Computed values

Task: estimate the r2SCANh result for monoclinic Mo2FeBi3O12.
Answer: spin moment of Fe 3.84 μB

Task: estimate the vdW-DF2 result for wolframite-type WFeO4 (remark: in its own antiferromagnetic order).
Answer: net moment 0.00 μB per atom